compound	case	theory	remark	result
one Cl atom replacing O in a W(110)/m-HfO₂(010)/W(110) heterostructure enriched in O by 5.6 atoms/nm²	at interface 1, 2.1 Å away from the last atomic plane of the electrode, bonded to 2×Hf and 2×W, 9.4×10¹³ cm⁻²	LAK	one site in one model; the defect moves or rebonds away from this site; includes another atom's leaving its site	electron transfer to the electrode from the defect (QTAIM/Bader), number of electrons 0.53; Bader charge on Cl -0.77 e
N in place of O in the a-HfO₂ stack between TaN(001) electrodes	at interface 1, 2.1 Å away from the last atomic plane of the electrode, bonded to 3×Hf and 1×Ta, 8.0×10¹³ cm⁻²	HSE06 hybrid DFT	one site in one model	electron transfer to the electrode from the defect (QTAIM/Bader), number of electrons -0.38; Bader charge on N -1.77 e
C on O's site in a stack of monoclinic HfO2(001) between Ti3AlC(001) electrodes	1.5 Å from the electrode's outer plane at interface 1, at a site bonded to 2 Hf + 1 Ti, 7.5×10¹³ per cm²	HSE06 hybrid DFT	one site in one model; the defect moves or rebonds away from this site; run without spin	electron transfer to the electrode from the defect (QTAIM/Bader), number of electrons -1.21; Bader charge on C -2.33 e
O vacancy in a stack of orthorhombic Hf0.5Zr0.5O2 between TiN(111) electrodes	8.6 Å from the surface atomic plane of the electrode at interface 2, on an orthorhombic Hf₀.₅Zr₀.₅O₂ site coordinated to 2 Hf and 1 Zr, areal concentration 6.3×10¹³ cm⁻²	LAK	one site in one model	electron transfer to the electrode from the defect (QTAIM/Bader), number of electrons -0.01
hydrogen interstitial in an amorphous HfO₂ capacitor stack with Pt(111) electrodes	at interface 1, 1.9 Å away from the last atomic plane of the electrode, 9.9×10¹³ cm⁻²	DFT (PBEsol)	one site in one model	electron transfer to the electrode from the defect (QTAIM/Bader), number of electrons 0.41; Bader charge on H 0.56 e
an O vacancy in a stack of amorphous Al2O3 between TaN(001) electrodes with 4.8 more O per nm²	3.7 Å from the electrode's outer plane at interface 2, in the amorphous Al2O3, at a site bonded to 3 Al, 8.0×10¹³ per cm²	HSE06 hybrid DFT	one site in one model	electron transfer to the electrode from the defect (QTAIM/Bader), number of electrons 0.98; closest Al-Al approach across the vacancy 4.28 Å
Ti_Si in the TiN(001)/a-SiO₂/TiN(001) stack with 1.7 excess O per nm²	at interface 1, 2.1 Å away from the last atomic plane of the electrode, bonded to 1×N and 3×O, 8.6×10¹³ cm⁻²	LAK	one site in one model	electron transfer to the electrode from the defect (QTAIM/Bader), number of electrons -0.53; Bader charge on Ti 2.15 e
O vacancy in a stack of amorphous HfO2 and amorphous SiO2 between TiN(001) electrodes with 1.7 more O per nm²	4.5 Å from the electrode's outer plane at interface 1 (with the amorphous HfO2), in the amorphous HfO2, at a site bonded to 3 Hf, 8.6×10¹³ per cm²	r2SCAN meta-GGA	one site in one model; only metastable here	electron transfer to the electrode from the defect (QTAIM/Bader), number of electrons 0.01; closest Hf-Hf approach across the vacancy 3.38 Å
interstitial H atom in a stack of amorphous SiO₂ between two Ru(0001) electrodes, with 1.1 excess O atoms per nm²	at interface 1, 1.1 Å away from the last atomic plane of the electrode, 10.5×10¹³ cm⁻²	HSE06 hybrid DFT	one site in one model; run without spin	electron transfer to the electrode from the defect (QTAIM/Bader), number of electrons -0.26; H–Ru bond length, the shortest bond of the H atom 1.85 Å; Bader charge on H -0.27 e
La on Zr's site in a stack of monoclinic ZrO₂(010) between TiN(001) electrodes	at interface 1, 2.7 Å away from the last atomic plane of the electrode, bonded to 1×N and 6×O, 9.2×10¹³ cm⁻²	DFT (PBEsol)	one site in one model	electron transfer to the electrode from the defect (QTAIM/Bader), number of electrons -0.42; Bader charge on La 2.09 e
O_i in a TiN(001)/a-HfO₂/TiN(001) stack with 5.2 extra O atoms/nm²	at interface 1, 1.5 Å away from the last atomic plane of the electrode, 8.6×10¹³ cm⁻²	DFT (PBEsol)	one site in one model; includes another atom's leaving its site	electron transfer to the electrode from the defect (QTAIM/Bader), number of electrons -1.46; Bader charge on O -1.09 e
V_O in TiN(001)/a-Ta₂O₅/TiN(001) with 5.2 additional O/nm²	at interface 2, 1.9 Å away from the last atomic plane of the electrode, bonded to 1×Ta and 1×Ti, 8.6×10¹³ cm⁻²	r2SCAN meta-GGA	one site in one model; only metastable here	electron transfer to the electrode from the defect (QTAIM/Bader), number of electrons 0.78; min. Ti-Ta dist. across vacancy 4.33 Å
single missing O atom in a stack of amorphous HfO₂ between two Ru(0001) electrodes	interface 2, a-HfO₂ side, 3.3 Å from the electrode's surface plane, site bonded to 3 Hf, 10.5×10¹³ /cm²	HSE06 hybrid DFT	one site in one model; run without spin	electron transfer to the electrode from the defect (QTAIM/Bader), number of electrons 0.94
Si on Al's site in a stack of amorphous Al2O3 between Mo(110) electrodes with 6.2 more O per nm²	2.9 Å from the electrode's outer plane at interface 1, at a site bonded to 5 O, 8.9×10¹³ per cm²	r2SCAN meta-GGA	one site in one model; includes another atom's leaving its site	electron transfer to the electrode from the defect (QTAIM/Bader), number of electrons 0.38; Si–O bond length, the shortest bond of the Si atom 1.6 Å; Bader charge on Si 3.33 e
O vacancy in a stack of amorphous Al₂O₃ sandwiched between W(110) electrodes, with an excess of 6.2 O per nm²	interface 2, a-Al₂O₃ side, 9.5 Å from the electrode's surface plane, site bonded to 3 Al, 8.8×10¹³ /cm²	LAK	one site in one model; unstable Bader basins	electron transfer to the electrode from the defect (QTAIM/Bader), number of electrons 0.00
interstitial H in a TiN(001)/a-Al₂O₃/TiN(001) stack	at interface 1, 1.1 Å away from the last atomic plane of the electrode, 8.6×10¹³ cm⁻²	HSE06 hybrid DFT	one site in one model	electron transfer to the electrode from the defect (QTAIM/Bader), number of electrons 0.34; Bader charge on H 0.37 e
one H atom replacing O in a Mo(110)/m-HfO₂(010)/Mo(110) heterostructure enriched in O by 5.6 atoms/nm²	at interface 1, 1.8 Å away from the last atomic plane of the electrode, bonded to 2×Hf and 1×Mo, 9.4×10¹³ cm⁻²	DFT (PBEsol)	one site in one model	electron transfer to the electrode from the defect (QTAIM/Bader), number of electrons 0.44; Bader charge on H -0.55 e
interstitial O atom in a stack of amorphous SiO₂ between two Mo(110) electrodes, with 1.8 excess O atoms per nm²	at interface 2, 1.4 Å away from the last atomic plane of the electrode, 8.9×10¹³ cm⁻²	DFT (PBEsol)	one site in one model	electron transfer to the electrode from the defect (QTAIM/Bader), number of electrons 0.14; Bader charge on O -1.46 e
H on O's site in a stack of orthorhombic Hf0.5Zr0.5O2 between W(001) electrodes with 6.0 more O per nm²	1.2 Å from the electrode's outer plane at interface 1, at a site bonded to 1 W + 2 Zr, 7.5×10¹³ per cm²	DFT (PBEsol)	one site in one model; the defect moves or rebonds away from this site; includes another atom's leaving its site	electron transfer to the electrode from the defect (QTAIM/Bader), number of electrons 0.45; Bader charge on H -0.46 e